Calculated properties

Within ωB97M-V/SMD//B3LYP-D4, Si-O bond breaking by HF2⁻ in the water-solvated Si(OSiH3)(CH3)2-OSiH3 cluster model of a low-permittivity organosilicate (3 extra explicit H2O, [etchant] = 1 M, associative pathway) (remark: this method missed its lab check) is found to have a Gibbs free energy of activation ΔG‡ at 25 °C for the greatest climb from the reactants or any previously reached minimum of 79.5 kJ mol⁻¹, a log10 of the pseudo-first-order Eyring rate constant per bond in s⁻¹ at 25 °C and 1 mol/L etchant of -1.1 and a log k2 (Eyring, per bond, k2 in M⁻¹ s⁻¹, 25 °C, infinite dilution) of -1.1.
Within PBE0-D3(BJ)/SMD//B3LYP-D4, the aqueous cleavage of the Si-Cl bond of Si(OSiH3)2(OH)-Cl (a cluster model of SiO2 with leftover Cl) by F⁻ (3 additional explicit water molecules, 1 M etchant, direct pathway without an adduct, not the lowest path found) (remark: this method missed its lab check) is found to have a Gibbs free energy of activation ΔG‡ at 25 °C for the greatest climb from the reactants or any previously reached minimum of 45.2 kJ mol⁻¹.